At the PBEsol level, Ti randomly substituted for Ir in iridium (Fm-3m, #225) (concentration of 12.0 per 100 host sites) shows a density of 20.5 g/cm³ and a volume change from the perfect crystal with as many sites (uncertain by 0.5 points or more) of 0.4 %.